theta-Al₂O₃ in C2/m, vacancy–vacancy defect pair (V_{Al}–V_{O}), charge +1, spin 1, on the Al site with 4 O at a mean 1.77 Å and the O site with 3 Al at a mean 1.83 Å, about C1 symmetry, nucleus: Al with 4 O at 1.75 to 1.79 Å, 3.41 Å from the atom with the most spin
functional: DD-PBE0 on HSE06 geometries
²⁷Al quadrupolar coupling constant: -7.56 MHz
Voronoi spin population of the atom: -0.004 electrons

wurtzite AlN in P63mc, Ge on Al's site, charge 0, spin 1/2, about Cs symmetry, nucleus: Al with 4 N at 1.89 to 1.90 Å, 5.22 Å from the atom with the most spin, mean of 2 alike
functional: DD-PBE0 on HSE06 geometries
remark: this charge is never the stable one
²⁷Al quadrupolar coupling constant: 1.85 MHz
Voronoi spin population of the atom: 0.003 electrons